First-principles data

| crystal | symmetry | case | method | remark | result |
|---|---|---|---|---|---|
| Mo | Im-3m | randomly placed S atoms on Mo sites, 3.0 per 100 lattice sites | DFT-PBEsol | - | calculated density 10.3 g cm⁻³; volume change relative to the perfect crystal with the same number of lattice sites (uncertainty at least 0.5 percentage points) -0.7 % |
| Hf2Si | I4/mcm | randomly placed Hf vacancies, 6.2 per 100 lattice sites, or 9% of the Hf sites | DFT-PBEsol | not fully relaxed | calculated density 10.9 g cm⁻³; volume change relative to the perfect crystal with the same number of lattice sites (uncertainty at least 0.5 percentage points) -1.3 % |
| amorphous solid Ru₅₀Zr₅₀ | - | melt-quenched | DFT-PBEsol | a learned potential made the glass | mass density ρ 9.01 g cm⁻³ |
| tetragonal (P42/nmc) Hf₀.₅Zr₀.₅O₂ co-doped with 6.25 at.% Sr and 12.5 at.% Ta (cation basis) | - | stress-free, one quasi-random Hf13Zr13Ta4Sr2O64 cell | r²SCAN+rVV10 | the tetragonal cell is distorted, and is tetragonal only on average | theoretical density 8.363 g cm⁻³; effective polar phonon frequency 265 cm⁻¹ |
| solid Li(C17H35N4) (C17H35N4 has SMILES CCN(CC)CCN=C(C)C=C(C)[N-]CCN(CC)CC) | - | molecular crystal, space group P-1, 4 formula units per primitive cell | rev-vdW-DF2 | - | density ρ 1.077 g cm⁻³ |
| tetragonal (P42/nmc) HfO₂ co-doped with 3.12 at.% Al and 3.12 at.% P (cation basis) | - | stress-free, one quasi-random Hf30AlPO64 cell | r²SCAN+rVV10 | the tetragonal cell is distorted, and is tetragonal only on average | theoretical density 10.159 g cm⁻³; effective polar phonon frequency 219 cm⁻¹ |
| solid Sc(C12H19N2)(C5H5)2 (C12H19N2 has SMILES CC(C)N=C([N-]C(C)C)C1=CC=CC1) | - | molecular crystal, space group P21/c, 4 formula units per primitive cell, hypothetical packing copied from the Y analogue | rev-vdW-DF2 | - | density ρ 1.246 g cm⁻³; cell edge length parallel to the unique axis 28.722 angstrom |